Computed values

Crystal	System	Theory	Remark	Reaction energy E_rxn, non-interacting separate adsorbates [eV]
the reaction CH3CH2OH* → CH2CH2OH* + H* on Mo(110) precovered with 2.3 (EtCp) per nm²	1.75 nm² cell	r²SCAN+rVV10//rev-vdW-DF2	not checked against measurements	-0.45